{"compound": "amorphous SiO2 with 4.1 OH per nm²", "system": "band of the bend of OH bonded to Si (the highest in wavenumber of 3 such; one mode per cell) at the reacting site before the step O-H* + (O)2Hf(NEtMe)2* → (O)3Hf(NEtMe)* + HNEtMe (earlier: Hf(NEtMe)4 binds at O-H and loses NEtMe as HNEtMe, then the grafted group loses NEtMe as HNEtMe to another O-H), 1.5 nm² cell", "method": "GGA-PBEsol", "remark": "such values missed their lab check in r2SCAN+rVV10; one small patch, and a learned potential made the glass", "harmonic wavenumber [cm-1]": 1165}